Calculated properties

NaZrS2 in R-3m, (11-20) surface, 5.4 Å film | r2SCAN+SOC | N(E) within ~0.2 eV of EF: 0.167 states/eV per atom
TiZrSe4 in #10, substitutional Ag on the Zr site (Ag_Zr), 1 out of 4 | hybrid DFT (HSE06) | N(E) within ~0.4 eV of EF: 0.200 states/eV per atom
Hf3Te in #82, (100)-oriented surface, 11.1 Å slab | hybrid DFT (HSE06) | work function: 3.47 eV
SnGe3Se2Te2 in #8 | GW (G0W0@PBEsol) (remark: doubtful: the k-points may have missed a band edge, or a crossing of bands) | calculated band gap: 0.38 eV
GaMo2C in #160, (11-20)-oriented surface, 9.0 Å slab | DFT-PBEsol | N(E) within ~0.2 eV of EF: 0.770 states/eV per atom
V2CaO5 in #11, substitutional Co on the Ca site (Co_Ca), 1 out of 4 | LDA+U | total magnetic moment per cell: 3 Bohr magnetons | maximum atom-resolved spin moment: 2.627 Bohr magnetons
Zr8NO2 in #164 | DFT (r2SCAN) | lattice constant a: 6.806 Å | unit-cell edge length c: 5.092 Å | calculated density: 6.307 g/cm^3 | average nearest-neighbor distance: 2.144 Å | smallest interatomic separation: 2.082 Å
delafossite CuAlO2 in R-3m, As substituting for Al, 1 in 7 | r2SCAN-L (remark: doubtful: it includes the strain energy of another functional's geometry) | substitution energy: 7.17 eV
alpha-arsenic, freestanding sheet, 4-layer | r2SCAN+D3(BJ) | cleaving energy: 0.53 J/m^2
Tl4InBr5 in I4/m, (110) surface, 22.0 Å film | hybrid DFT (HSE06) | CBM depth below vacuum: 2.68 eV
silver indium telluride in #33, (010)-oriented surface, 4.5 Å slab | DFT (LDA) | calculated min. direct gap: 1.738 eV; vs experiment: bulk AgInTe2 (I-42d): smallest direct gap 1.12 eV (300 K, absorption)
Sn2Ta in #181, (0001)-oriented surface, 12.3 Å slab | DFT-PBEsol | work function: 4.28 eV
In2ZnGeN4 in #121 | hybrid DFT (HSE06) | calculated largest energy gap near the Fermi level: 1.578 eV | calculated energy gap between occupied and unoccupied states: 1.578 eV
Al2SiO5 in #58, substitutional As on the Si site (As_Si), 1 out of 4 | mBJ (remark: doubtful) | calculated largest energy gap near the Fermi level: 2.406 eV; vs experiment: undoped Al2SiO5 (andalusite, Pnnm): band gap 9.2 eV (300 K, normal-incidence specular reflectance)
Mo3NbS4Se4, freestanding sheet | hybrid DFT (HSE06) | work function: 5.82 eV
Pd8Pt in #139, (001)-oriented surface, 3.9 Å slab | EAM (force field) | surface energy: 1.77 J/m^2